V₄CoSb₂ (space group I4/mcm) by DFT (PBE) → volume 16.3 Å³/atom